When AlB2-type ThNi2 (compare: structure) is calculated with RPBE against the same structure, the ΔE (RPBE) relative to the lower-lying structure in the trial report is 18 meV/atom. We ran r2SCAN meta-GGA on BaSiBi (P1) and found that its heat of formation is -0.61 eV/atom. We ran r²SCAN+DMFT at 600 K with U = 5.9 eV, J = 0.75 eV and a fixed double counting, paramagnetic on BaCoZnAs2 (I-4m2) (u: 5.9, j: 0.75, double counting: fixed, bands: r2scan, kelvin: 600) and found that its DMFT spectral gap in the paramagnetic state is 0.0 eV, its largest long-time local moment (z component, paramagnetic DMFT) is 0.81 Bohr magnetons and its maximum DMFT instantaneous local moment √⟨m_z²⟩ is 1.59 Bohr magnetons. When Fe2ScSbS5 (P1, no. 1) is calculated with r²SCAN+rVV10, the heat of formation is -0.84 eV/atom. When Na2Hg3Ge2 (R-3m) is calculated with r2SCAN meta-GGA, the bulk modulus B is 19 GPa. We ran r²SCAN+rVV10 on In2SbTe2 (Pm, no. 6) and found that its magnetization M is 0.00 μB/atom. We ran r2SCAN meta-GGA on a (10-1) slab of Pb2TiReO6 (C2/m, no. 12) and found that its surface energy γ is 0.98 J m-2. We ran r²SCAN+rVV10 on ordered MoSe0.5S1.5 (P3m1, no. 156) and found that its magnetization M is 0.00 μB/atom. When CuTiO2(TeO3) (P-1, no. 2) is calculated with r²SCAN+rVV10, the heat of formation is -1.82 eV/atom. When a (0001) slab of Nb3V2N6 (P63/mcm, no. 193) is calculated with r2SCAN meta-GGA, the surface energy γ is 1.67 J m-2. We ran the learned potential PET-MAD, at its own relaxed structure and not DFT's on Zn3B4Sb5 (Pm, no. 6) and found that its MLIP-relaxed volume is 19.77 Å³/atom, its MLIP formation energy (MLIP-relaxed structures) is 0.048 eV/atom and its MLIP energy above competing phases (MLIP-relaxed structures) is 111 meV/atom. When NaLiMg3S4 (P3m1, no. 156) is calculated with HSE06 hybrid DFT, the calculated VBM–CBM gap is 3.94 eV.